DFT results

Crystal; System; Theory; Spread of the onset of absorption between polarisations [eV]; Absorption coefficient at 589 nm [per μm]; Electronic permittivity by independent particles; Abbe number
scheelite LiYF4; gap: HSE06, wavelength: 589, thickness: 500; r2SCAN with independent particles and HSE06's gap; 0.01; 0.00; 2.19; 102.3